{"compound": "monoclinic Al4(P2S6)3", "space_group": "C2", "system": "V_Al, Wyck. 2a, frac. coords. 0 0.35 0", "method": "r2SCAN+rVV10 with HSE06 band edges", "unpaired-spin count for q = -1": 0.00, "unpaired-spin count for q = -2": 1, "unpaired-spin count for q = -3": 0.00}